Sb2TeSe2 in R3m; r²SCAN+rVV10; minimum Sb–Se interatomic distance 2.81 Å; minimum Sb–Te interatomic distance 2.96 Å
C7H9N2NaO6 in P-1; r²SCAN+rVV10; minimum O–H interatomic distance 0.98 Å; minimum N–H interatomic distance 1.02 Å; minimum C–H interatomic distance 1.08 Å; minimum O–N interatomic distance 1.23 Å; minimum C–O interatomic distance 1.26 Å; minimum C–N interatomic distance 1.37 Å